Simulation summary

r2SCAN+rVV10 predicts that CoGa(111) on a hexagonal boron nitride (0001) substrate (remark: this method failed a lab check: work of separation) has a work of separation of 0.587 J/m².
r2SCAN+rVV10 gives P42/mnm TaO2(100) on Fm-3m MgO(100) (remark: this method failed a lab check: work of separation) a work of separation of 1.43 J/m².